Calculations on C on N's site next to C on N's site in wurtzite AlN (space group P63mc) (charge +3, spin 1/2, about Cs symmetry, nucleus: Al with 3 N at 1.85 Å and 1 C at 2.24 Å, 3.15 Å from the atom with the most spin, mean of 2 alike) with DD-PBE0 on HSE06 geometries yield an aluminum-27 nuclear quadrupole coupling eQV_zz/h of 20.2 MHz and an atomic spin population (Voronoi partitioning) of 0.021 electrons.
With DD-PBE0 on HSE06 geometries, we obtain for C on O's site next to Y on Al's site in α-Al2O3 (space group R-3c) (charge +3, spin 1/2, about C1 symmetry, nucleus: Al with 5 O at 1.83 to 1.99 Å and 1 C at 2.19 Å, 2.19 Å from the atom with the most spin) an aluminum-27 nuclear quadrupole coupling eQV_zz/h of 5.51 MHz and an atomic spin population (Voronoi partitioning) of 0.021 electrons.